Simulation summary

When WMoN₄H₄ (P6̄m2, #187) is calculated with r2SCAN+rVV10, the calculated electronic band gap is 1.82 eV. We ran G0W0@r2SCAN (with r2SCAN's spin-orbit coupling added) on HgAl2SiAs4 (I-4) and found that its minimum vertical band gap from one-shot GW with spin-orbit coupling is 1.53 eV and its calculated Eg,dir − Eg (G0W0+SOC) is 0.00 eV. We ran MS2 on Lu₆Pt₇Cu (R3̄, #148) and found that its mean atomic volume is 18.9 Å^3/atom. We ran rev-vdW-DF2 on Cs2Th2As3 (P-3m1) and found that its formation enthalpy is -0.93 eV/atom. When CaY₂Al₆ (I4₁/amd, #141) (compare: mixture) is calculated with LDA, the calculated Eg (LDA) is 0.00 eV. We ran r2SCAN+D4 on Bi₂Pt₃Te₄ (P3̄m1, #164) and found that its bulk modulus B is 55 GPa. When Ho₂MgTe₄ (Fd3̄m, #227) is calculated with r2SCAN, the bulk modulus B is 44 GPa. We ran r2SCAN on Li₂Mo₃S₄ (R3̄, #148) and found that its shear modulus is 44 GPa and its E is 110 GPa.